First-principles data

Crystal, System, Functional, Remark, Stable charge across the gap of In0.5Ga0.5As [e]
Ga DB (As_3 back-bonds) with added H near the Al2O3/In0.5Ga0.5As(110) interface, "1.1 Å into the In0.5Ga0.5As from interface 1, the upper (110) face of In0.5Ga0.5As against Al2O3", HSE06, one site in one model; shallow levels aren't counted; a lower structure may be missing, 0.00